DFT results

[TPSS] tetragonal Al3 Ru1 [P4_2/mnm, #136], (100) face, 9.7 Å film (remark: doubtful: it includes the strain energy of another functional's geometry): surface energy = 2.20 J/m2